{"compound": "Al(CH3)2_ad on the NiAl(110) facet terminated by both Al and Ni and already bearing CH at a surface density of 6.4 nm⁻²", "system": "surface cell area 0.94 nm²", "method": "rev-vdW-DF2", "remark": "the layer has a lower arrangement that the search missed", "shortest bond from adsorbate Al to surface Ni [Å]": 2.46, "shortest bond from adsorbate Al to surface Al [Å]": 2.90, "longest Al-C bond length within the adsorbate [Å]": 2.00, "C-H bond length within the adsorbate [Å]": 1.10}